Within PET-MAD (a learned potential), a Σ11(332) grain boundary in copper with sulfur replacing the host atom at the most spacious site is found to have a segregation energy per defect of -0.116 eV, an interfacial energy of the grain boundary of 0.707 J/m2 and an excess volume per unit area of 0.772 Å. O2 on Ti(0001), with oxygen at 3/8 ML, away from the pair was studied in BEEF-vdW (VASP), where its activation barrier for dissociation of O2 equals 0.00 eV, its O2 dissociative adsorption energy E_ads equals -10.6 eV and its electron work function prior to the arrival of O2 equals 4.59 eV. Within the mean of r2SCAN and BEEF-vdW, O2 on Ir(111), with oxygen at 1/2 ML (remark: may be unconverged) is found to have an electron work function prior to the arrival of O2 of 6.22 eV. a-Ti0.50Si0.50/Si (contact sample 23, dopant: B_Si, plane 2, site 1, NN: 4 Si) was studied in a tunnelling model on r2SCAN (VASP, relaxed), where its log₁₀ of contact resistivity ρ_c in Ω-cm² equals -9.09. Within r2SCAN (VASP, relaxed), B for Ge in the film (site 5, with 2 Ti, 2 Ge and 2 Si as neighbours) at a contact of amorphous Ti0.50(Si,Ge)0.50 on Si0.5Ge0.5, wide sample 9 is found to have a segregation energy with respect to a bulk site of 0.0819 eV, an electron barrier height shift of 0.0118 eV and an added volume ΔV from the dopant of -11.9 Å3. Within PET-MAD (a learned potential), a 3-fold supercell of the Σ11(113) iridium boundary with Si solute occupying the compressed lattice site is found to have a segregation energy per defect of 0.127 eV and an excess volume per unit area of 0.483 Å. Within PET-MAD (a learned potential), a -4.5%-strained ruthenium (0001) surface with adsorbed O atoms is found to have an energy of adsorption of oxygen at 1/4 ML surface coverage of -3.30 eV, a differential adsorption energy of oxygen on going from 1/4 to 1/2 monolayer of -3.16 eV, a differential E_ad of O (θ from 1/2 to 1 ML) of -1.98 eV and a perpendicular O–substrate stretch at θ = 1/4 ML of 547 1/cm. Within HSE06 + spin-orbit coupling, substitutional Sb on Si site 5, coordinated by 4 Ti and 2 Si, in atomic layer 1 of the Si0.5Ge0.5/amorphous Ti0.50(Si,Ge)0.50 interface (wide sample 4) is found to have a segregation energy with respect to a bulk site of -0.751 eV and an electron barrier height shift of -0.00699 eV. C migration along the C(Si³⁺ site)–C(O site)–C(Si⁴⁺ site) path at the Si(111)/SiO2 interface (model A, across site 40, Si–O–Si angle 159°) was studied in HSE06, where its hop reaction energy (E_FS − E_IS) equals -0.00110 eV and its migration barrier equals 0.0098 eV. Al for Ge in the film (site 4, with 2 Ti, 3 Ge and 1 Si as neighbours) at a contact of amorphous Ti0.33(Si,Ge)0.67 on Si0.5Ge0.5, sample 4 was studied in a tunnelling model on r2SCAN (VASP, relaxed), where its log₁₀ of contact resistivity ρ_c in Ω-cm² equals -8.90. Within PET-MAD (a learned potential, grain ang: 16, relaxed ang: 12), a (10-14) grain boundary in Ru, second form, with O in hole 2 and C in hole 3 and C for its tight atom is found to have a segregation energy per defect of -1.10 eV, an interfacial energy of the grain boundary of -0.321 J/m2 and an excess volume per unit area of 0.697 Å. a Σ5(310) molybdenum grain boundary with carbon segregated to both interstitial site 1 and the spacious substitutional site, and oxygen to interstitial site 2 was studied in PET-MAD (a learned potential), where its segregation energy per defect equals -1.55 eV and its excess volume per unit area equals 1.32 Å. Within PET-MAD (a learned potential), Ga migration along O-Y-O (Y substituting for Si⁴⁺) at the Si(110)/SiO2 interface under +4.0% strain (model C, around site 1, Si-O-Si angles 123° and 144°) is found to have a hop reaction energy (E_FS − E_IS) of 0.0679 eV and a migration barrier of 0.0679 eV. O2 on a monolayer of Zn on Cr(110) at -4.5% strain, bare was studied in PET-MAD (a learned potential), where its activation barrier for dissociation of O2 equals 0.00 eV and its O2 dissociative adsorption energy E_ads equals -5.71 eV. a +1%-strained molybdenum (110) surface with adsorbed O atoms was studied in r2SCAN (VASP, four layers), where its energy of adsorption of oxygen at 1/4 ML surface coverage equals -4.46 eV, its differential adsorption energy of oxygen on going from 1/4 to 1/2 monolayer equals -4.18 eV, its differential E_ad of O (θ from 1/2 to 1 ML) equals -3.63 eV, its work function shift at 1/4 ML coverage equals -0.03 eV and its perpendicular O–substrate stretch at θ = 1/4 ML equals 485 1/cm. O adsorbed on monolayer Ni on Cu/Co(0001) under +3.6% strain was studied in the mean of r2SCAN and BEEF-vdW (remark: may be unconverged), where its work function shift at 1/4 ML coverage equals 0.56 eV. O adsorbed on monolayer Al on W(110) was studied in PET-MAD (a learned potential), where its energy of adsorption of oxygen at 1/4 ML surface coverage equals -5.41 eV, its differential adsorption energy of oxygen on going from 1/4 to 1/2 monolayer equals -5.17 eV, its differential E_ad of O (θ from 1/2 to 1 ML) equals -6.15 eV and its perpendicular O–substrate stretch at θ = 1/4 ML equals 359 1/cm. Within PET-MAD (a learned potential), Si migration along the Si⁰-Si²⁺-O path at the Si(110)/SiO2 interface under -4.0% strain (model D, entry 25, Si-Si bond length 2.35 Å, Si-O-Si bond angle 134°) is found to have a defect formation energy E_form, taking the atom in crystalline silicon as the reference of 2.52 eV and a migration barrier of 1.58 eV. the arsenic impurity occupying silicon site 1 in plane 4, surrounded by 4 Si, at an amorphous Ti0.50Si0.50 contact on silicon (wide sample 10) was studied in PET-MAD (a learned potential, unrelaxed), where its segregation energy with respect to a bulk site equals -0.0465 eV. Within OrbMol (a learned potential, on PBE0 structures), the formation of H3Si–GaCl–AsH2 from GaCl and H3Si–AsH2 by insertion is found to have a binding energy E_b of the complex of 14.42 kJ mol⁻¹ and a ΔE of reaction of -39.98 kJ mol⁻¹. Within PET-MAD (a learned potential), O adsorbed on monolayer Ni on Ir(111) under +2% strain is found to have an energy of adsorption of oxygen at 1/4 ML surface coverage of -3.94 eV, a differential adsorption energy of oxygen on going from 1/4 to 1/2 monolayer of -3.49 eV, a differential E_ad of O (θ from 1/2 to 1 ML) of -2.43 eV and a perpendicular O–substrate stretch at θ = 1/4 ML of 406 1/cm. Within PET-MAD (a learned potential), a Σ5(210) grain boundary in Ir with F for its roomy atom is found to have a segregation energy per defect of -1.45 eV and an excess volume per unit area of 0.855 Å. Within r2SCAN (our DFT code, unrelaxed), Ga for Si in the film (site 7, with 7 Ti and 1 Si as neighbours) at a contact of amorphous Ti0.50Si0.50 on Si, sample 15 is found to have a segregation energy with respect to a bulk site of -0.501 eV and an electron barrier height shift of 0.0316 eV. Within PET-MAD (a learned potential), a Σ3(112) grain boundary in Mo with O at interstitial site 1 and S at both the roomy and tight substitutional sites (5-fold supercell) is found to have a segregation energy per defect of -1.08 eV, an interfacial energy of the grain boundary of -0.254 J/m2 and an excess volume per unit area of 0.643 Å.